indium zinc oxide (amorphous, 5 In per 1 Zn), O atom (bonded to 2 In and 1 Zn; 3.03 Å from the defect) at an O vacancy holding one H (charge +1; as H on metal; the missing O was bonded to 4 In and 1 Zn; nearest metals Zn at 1.9 Å, In at 2.4 Å, In at 2.6 Å, In at 2.8 Å and In at 2.8 Å) by HSE06 on r2SCAN geometries (remark: such values missed their lab check; a learned potential made the glass) -> ¹⁷O quadrupole coupling C_Q (eQV_zz/h) 5.26 MHz
amorphous In-Ga-Zn oxide (In:Ga:Zn = 1:3:6), O atom (bonded to 2 In and 2 Zn; 2.91 Å from the defect) at interstitial H (charge -1; as H on metal; nearest metals Zn at 1.7 Å, In at 1.9 Å, Zn at 2.8 Å, Zn at 2.9 Å and Zn at 3.2 Å) by HSE06 on r2SCAN geometries (remark: such values missed their lab check; a learned potential made the glass; usually not the lowest form at this charge) -> ¹⁷O quadrupole coupling C_Q (eQV_zz/h) 2.44 MHz
InGaZnO4 in a low-density amorphous state at 4.75 g/cm³, O atom (bonded to 2 In and 1 Zn at 1.89 to 2.10 Å), defect-free, quenched sample 5 by HSE06 on r2SCAN geometries (remark: such values missed their lab check; a learned potential made the glass) -> ¹⁷O quadrupole coupling C_Q (eQV_zz/h) 5.25 MHz
amorphous indium gallium zinc oxide with an atomic ratio of In:Ga:Zn = 2:1:2, O atom (bonded to 3 In and 1 Ga; 3.99 Å from the defect) at an O vacancy holding one H (charge +1; as H on metal; the missing O was bonded to 3 In and 1 Ga; nearest metals Ga at 1.9 Å, In at 2.2 Å, In at 2.4 Å, In at 2.5 Å and Ga at 3.4 Å) by DFT-r2SCAN (remark: such values missed their lab check; a learned potential made the glass) -> ¹⁷O quadrupole coupling C_Q (eQV_zz/h) -4.52 MHz, quadrupolar asymmetry parameter ηQ 0.41
amorphous indium gallium zinc oxide with an atomic ratio of In:Ga:Zn = 5:1:3, O atom (bonded to 4 In at 2.16 to 2.23 Å), defect-free, quenched sample 2 by DFT-r2SCAN (remark: such values missed their lab check; a learned potential made the glass) -> ¹⁷O quadrupole coupling C_Q (eQV_zz/h) 2.43 MHz, quadrupolar asymmetry parameter ηQ 0.50
amorphous In-Zn oxide (In:Zn = 1:2), O atom (bonded to 2 In and 2 Zn; 2.44 Å from the defect) at interstitial H (charge -1; as H on metal; nearest metals Zn at 1.5 Å, In at 2.2 Å, Zn at 2.5 Å, In at 2.6 Å and Zn at 2.8 Å) by DFT-r2SCAN (remark: such values missed their lab check; a learned potential made the glass; usually not the lowest form at this charge; includes a lasting rearrangement of the glass) -> ¹⁷O quadrupole coupling C_Q (eQV_zz/h) -2.56 MHz, quadrupolar asymmetry parameter ηQ 0.88
amorphous indium gallium zinc oxide with an atomic ratio of In:Ga:Zn = 1:1:4, O atom (bonded to 1 Ga and 2 Zn; 3.25 Å from the defect) at an O vacancy (charge 0; the missing O was bonded to 1 In and 3 Zn; nearest metals Zn at 1.5 Å, Zn at 1.7 Å, In at 1.9 Å, Zn at 2.5 Å and Zn at 3.6 Å) by HSE06 on r2SCAN geometries (remark: such values missed their lab check; a learned potential made the glass) -> ¹⁷O quadrupole coupling C_Q (eQV_zz/h) 5.13 MHz
amorphous indium gallium zinc oxide with an atomic ratio of In:Ga:Zn = 2:1:1, O atom (bonded to 1 Ga and 3 Zn; 3.48 Å from the defect) at an O vacancy (charge +2; the missing O was bonded to 3 In and 1 Zn; nearest metals In at 2.1 Å, In at 2.4 Å, Zn at 2.5 Å, In at 2.8 Å and Zn at 3.1 Å) by HSE06 on r2SCAN geometries (remark: such values missed their lab check; a learned potential made the glass; includes a lasting rearrangement of the glass) -> ¹⁷O quadrupole coupling C_Q (eQV_zz/h) 3.48 MHz
amorphous In-Ga-Zn oxide (In:Ga:Zn = 10:1:1), O atom (bonded to 3 In; 2.47 Å from the defect) at interstitial H (charge +1; as a hydroxyl; nearest metals In at 2.5 Å, In at 2.6 Å, In at 2.6 Å, In at 2.9 Å and In at 3.1 Å) by LAK on r2SCAN geometries (remark: such values missed their lab check; a learned potential made the glass) -> ¹⁷O quadrupole coupling C_Q (eQV_zz/h) 4.62 MHz
amorphous In-Ga oxide (In:Ga = 2:1), O atom (bonded to 3 In and 1 Ga; 3.63 Å from the defect) at an O vacancy holding two H (charge 0; as two H on metals; the missing O was bonded to 4 In; nearest metals In at 2.1 Å, In at 2.2 Å, In at 2.6 Å, In at 2.6 Å and In at 3.5 Å) by HSE06 on r2SCAN geometries (remark: such values missed their lab check; a learned potential made the glass) -> ¹⁷O quadrupole coupling C_Q (eQV_zz/h) 2.64 MHz
indium zinc oxide (amorphous, 1 In per 5 Zn), O atom (bonded to 2 In and 2 Zn at 1.99 to 2.27 Å), defect-free, quenched sample 2 by DFT-r2SCAN (remark: such values missed their lab check; a learned potential made the glass) -> ¹⁷O quadrupole coupling C_Q (eQV_zz/h) 2.27 MHz, quadrupolar asymmetry parameter ηQ 0.56
indium gallium oxide (amorphous, 3 In per 1 Ga), O atom (bonded to 4 In; 3.81 Å from the defect) at interstitial H (charge +1; as a hydroxyl; nearest metals In at 2.6 Å, In at 2.7 Å, In at 2.8 Å, Ga at 2.9 Å and In at 3.5 Å) by HSE06 on r2SCAN geometries (remark: such values missed their lab check; a learned potential made the glass) -> ¹⁷O quadrupole coupling C_Q (eQV_zz/h) 2.16 MHz
amorphous indium gallium zinc oxide with an atomic ratio of In:Ga:Zn = 3:1:2, O atom (bonded to 2 In and 1 Ga; 2.63 Å from the defect) at an O vacancy holding one H (charge +1; as H on metal; the missing O was bonded to 3 In and 1 Zn; nearest metals Zn at 1.8 Å, In at 2.1 Å, In at 2.5 Å, In at 2.6 Å and Zn at 3.6 Å) by LAK on r2SCAN geometries (remark: such values missed their lab check; a learned potential made the glass) -> ¹⁷O quadrupole coupling C_Q (eQV_zz/h) 4.36 MHz
amorphous indium gallium zinc oxide with an atomic ratio of In:Ga:Zn = 3:2:1, O atom (bonded to 3 In and 1 Ga; 3.37 Å from the defect) at an O vacancy (charge +2; the missing O was bonded to 3 In and 1 Ga; nearest metals In at 2.1 Å, In at 2.5 Å, In at 2.5 Å, Ga at 2.8 Å and Ga at 3.7 Å) by DFT-r2SCAN (remark: such values missed their lab check; a learned potential made the glass) -> ¹⁷O quadrupole coupling C_Q (eQV_zz/h) 1.72 MHz, quadrupolar asymmetry parameter ηQ 0.85
amorphous indium gallium zinc oxide with an atomic ratio of In:Ga:Zn = 2:3:1, O atom (bonded to 3 In and 1 Zn; 3.65 Å from the defect) at an O vacancy holding two H (charge +2; as one H on metal and a hydroxyl; the missing O was bonded to 2 In, 1 Ga and 1 Zn; nearest metals Ga at 1.8 Å, In at 2.2 Å, Zn at 2.5 Å, In at 2.5 Å and In at 3.6 Å) by LAK on r2SCAN geometries (remark: such values missed their lab check; a learned potential made the glass) -> ¹⁷O quadrupole coupling C_Q (eQV_zz/h) -2.08 MHz
amorphous indium gallium zinc oxide with an atomic ratio of In:Ga:Zn = 3:1:1, O atom (bonded to 4 In; 3.87 Å from the defect) at an O vacancy (charge 0; the missing O was bonded to 2 In, 1 Ga and 1 Zn; nearest metals In at 1.4 Å, Ga at 1.7 Å, Zn at 2.5 Å, In at 2.5 Å and In at 3.7 Å) by HSE06 on r2SCAN geometries (remark: such values missed their lab check; a learned potential made the glass) -> ¹⁷O quadrupole coupling C_Q (eQV_zz/h) 2.07 MHz
In2O3 with an amorphous structure, O atom (bonded to 4 In; 3.39 Å from the defect) at interstitial H (charge -1; as a hydroxyl; nearest metals In at 2.3 Å, In at 2.6 Å, In at 2.7 Å, In at 2.8 Å and In at 3.0 Å) by HSE06 on r2SCAN geometries (remark: such values missed their lab check; a learned potential made the glass; it may ionize in a larger cell; metals trap two of the electrons, and in HSE06 such forms are almost never as stable as charge +1; includes a lasting rearrangement of the glass; the sign means little, as η is near 1) -> ¹⁷O quadrupole coupling C_Q (eQV_zz/h) -2.21 MHz
amorphous In-Ga-Zn oxide (In:Ga:Zn = 1:2:1), O atom (bonded to 3 Ga at 1.83 to 1.95 Å), defect-free, quenched sample 2 by DFT-r2SCAN (remark: such values missed their lab check; a learned potential made the glass) -> ¹⁷O quadrupole coupling C_Q (eQV_zz/h) 4.99 MHz, quadrupolar asymmetry parameter ηQ 0.29
amorphous indium gallium zinc oxide with an atomic ratio of In:Ga:Zn = 1:4:1, O atom (bonded to 1 In and 2 Ga; 3.01 Å from the defect) at an O vacancy (charge 0; the missing O was bonded to 1 In and 2 Ga; nearest metals Ga at 1.3 Å, Ga at 1.7 Å, In at 2.5 Å, Ga at 3.1 Å and Ga at 3.4 Å) by DFT-r2SCAN (remark: such values missed their lab check; a learned potential made the glass) -> ¹⁷O quadrupole coupling C_Q (eQV_zz/h) 4.71 MHz, quadrupolar asymmetry parameter ηQ 0.51
amorphous indium gallium zinc oxide with an atomic ratio of In:Ga:Zn = 1:1:2, O atom (bonded to 2 In and 1 Zn; 2.97 Å from the defect) at an O vacancy holding one H (charge +1; as H on metal; the missing O was bonded to 2 In and 2 Zn; nearest metals Zn at 1.8 Å, In at 2.1 Å, In at 2.3 Å, Zn at 2.5 Å and In at 3.1 Å) by DFT-r2SCAN (remark: such values missed their lab check; a learned potential made the glass) -> ¹⁷O quadrupole coupling C_Q (eQV_zz/h) 3.61 MHz, quadrupolar asymmetry parameter ηQ 0.60
amorphous indium gallium zinc oxide with an atomic ratio of In:Ga:Zn = 2:2:1, O atom (bonded to 1 In, 2 Ga and 1 Zn; 3.23 Å from the defect) at interstitial H (charge -1; as H on metal; nearest metals In at 1.9 Å, In at 2.0 Å, In at 2.2 Å, Zn at 2.9 Å and Ga at 3.2 Å) by HSE06 on r2SCAN geometries (remark: such values missed their lab check; a learned potential made the glass; usually not the lowest form at this charge) -> ¹⁷O quadrupole coupling C_Q (eQV_zz/h) -2.94 MHz
indium zinc oxide (amorphous, 2 In per 1 Zn), O atom (bonded to 4 In; 3.71 Å from the defect) at interstitial H (charge +1; as a hydroxyl; nearest metals In at 2.4 Å, In at 2.7 Å, In at 2.8 Å, In at 2.9 Å and In at 3.3 Å) by HSE06 on r2SCAN geometries (remark: such values missed their lab check; a learned potential made the glass) -> ¹⁷O quadrupole coupling C_Q (eQV_zz/h) -3.03 MHz
amorphous In-Ga-Zn oxide (In:Ga:Zn = 4:1:1), O atom (bonded to 3 In and 1 Ga at 1.89 to 2.23 Å), defect-free, quenched sample 3 by HSE06 on r2SCAN geometries (remark: such values missed their lab check; a learned potential made the glass) -> ¹⁷O quadrupole coupling C_Q (eQV_zz/h) -1.97 MHz
indium gallium oxide (amorphous, 1 In per 2 Ga), O atom (bonded to 2 In and 1 Ga; 3.27 Å from the defect) at interstitial H (charge +1; as a hydroxyl; nearest metals Ga at 2.5 Å, In at 2.6 Å, In at 2.6 Å, In at 2.9 Å and In at 2.9 Å) by HSE06 on r2SCAN geometries (remark: such values missed their lab check; a learned potential made the glass; includes a lasting rearrangement of the glass) -> ¹⁷O quadrupole coupling C_Q (eQV_zz/h) 5.54 MHz
amorphous indium gallium zinc oxide with an atomic ratio of In:Ga:Zn = 4:2:3, O atom (bonded to 2 In and 2 Ga at 1.94 to 2.25 Å), defect-free, quenched sample 2 by LAK on r2SCAN geometries (remark: such values missed their lab check; a learned potential made the glass) -> ¹⁷O quadrupole coupling C_Q (eQV_zz/h) 3.48 MHz
gallium zinc oxide (amorphous, 1 Ga per 5 Zn), O atom (bonded to 2 Ga and 1 Zn; 2.81 Å from the defect) at an O vacancy holding two H (charge 0; as two H on metals; the missing O was bonded to 4 Zn; nearest metals Zn at 1.7 Å, Zn at 1.8 Å, Zn at 2.8 Å, Zn at 2.9 Å and Zn at 3.7 Å) by LAK on r2SCAN geometries (remark: such values missed their lab check; a learned potential made the glass; the sign means little, as η is near 1) -> ¹⁷O quadrupole coupling C_Q (eQV_zz/h) -4.56 MHz
Ga2O3 with an amorphous structure, O atom (bonded to 3 Ga; 2.46 Å from the defect) at an O vacancy holding one H (charge -1; as H on metal; the missing O was bonded to 3 Ga; nearest metals Ga at 1.3 Å, Ga at 1.6 Å, Ga at 2.6 Å, Ga at 3.5 Å and Ga at 3.5 Å) by LAK on r2SCAN geometries (remark: such values missed their lab check; a learned potential made the glass; metals trap two of the electrons, and in HSE06 such forms are almost never as stable as charge +1) -> ¹⁷O quadrupole coupling C_Q (eQV_zz/h) 4.00 MHz
indium gallium oxide (amorphous, 1 In per 1 Ga), O atom (bonded to 1 In and 2 Ga at 1.84 to 2.09 Å), defect-free, quenched sample 4 by DFT-r2SCAN (remark: such values missed their lab check; a learned potential made the glass) -> ¹⁷O quadrupole coupling C_Q (eQV_zz/h) 5.71 MHz, quadrupolar asymmetry parameter ηQ 0.08
amorphous In-Ga-Zn oxide (In:Ga:Zn = 1:3:2), O atom (bonded to 2 Ga and 1 Zn; 2.58 Å from the defect) at an O vacancy (charge 0; the missing O was bonded to 2 In, 1 Ga and 1 Zn; nearest metals In at 1.8 Å, In at 1.9 Å, Ga at 2.2 Å, Zn at 2.5 Å and Ga at 3.6 Å) by DFT-r2SCAN (remark: such values missed their lab check; a learned potential made the glass; the sign means little, as η is near 1) -> ¹⁷O quadrupole coupling C_Q (eQV_zz/h) -4.55 MHz, quadrupolar asymmetry parameter ηQ 0.99
indium zinc oxide (amorphous, 1 In per 1 Zn), O atom (bonded to 3 In; 3.77 Å from the defect) at an O vacancy (charge +2; the missing O was bonded to 4 In; nearest metals In at 2.3 Å, In at 2.3 Å, In at 2.3 Å, In at 2.5 Å and In at 3.3 Å) by DFT-r2SCAN (remark: such values missed their lab check; a learned potential made the glass; the structure isn't a minimum in HSE06; includes a lasting rearrangement of the glass) -> ¹⁷O quadrupole coupling C_Q (eQV_zz/h) 4.92 MHz, quadrupolar asymmetry parameter ηQ 0.30
gallium zinc oxide (amorphous, 2 Ga per 1 Zn), O atom (bonded to 2 Ga and 1 Zn at 1.83 to 2.02 Å), defect-free, quenched sample 1 by HSE06 on r2SCAN geometries (remark: such values missed their lab check; a learned potential made the glass) -> ¹⁷O quadrupole coupling C_Q (eQV_zz/h) 6.34 MHz
amorphous indium gallium zinc oxide with an atomic ratio of In:Ga:Zn = 5:1:6, O atom (bonded to 2 In and 1 Ga; 2.99 Å from the defect) at an O vacancy holding one H (charge -1; as H on metal; the missing O was bonded to 1 In, 1 Ga and 1 Zn; nearest metals In at 1.7 Å, In at 2.0 Å, In at 2.3 Å, Zn at 2.3 Å and Zn at 3.7 Å) by DFT-r2SCAN (remark: such values missed their lab check; a learned potential made the glass; the structure isn't a minimum in HSE06; metals trap two of the electrons, and in HSE06 such forms are almost never as stable as charge +1) -> ¹⁷O quadrupole coupling C_Q (eQV_zz/h) -4.33 MHz, quadrupolar asymmetry parameter ηQ 0.78